First-principles data

## tetragonal (P42/nmc) phase of ZrO₂ doped with Ho on 18.8% of cation sites, with 4.69% of the O sites vacant for charge compensation, fully relaxed Zr₂₆Ho₆O₆₁ supercell, one special quasi-random structure
r2SCAN+rVV10 results
remark: nearer to cubic than to tetragonal
mean Born charge of holmium: 3.98 e
mean Born charge of zirconium: 5.36 e
mean Born charge of oxygen: -2.68 e

## monoclinic (P21/c) Hf0.5Zr0.5O2 with Ho on 18.8% of the cation sites and compensating vacancies on 4.69% of the O sites, stress-free, one quasi-random Hf13Zr13Ho6O61 cell
r2SCAN+rVV10 results
mean Born charge of holmium: 3.88 e
mean Born charge of hafnium: 5.13 e
mean Born charge of zirconium: 5.11 e
mean Born charge of oxygen: -2.56 e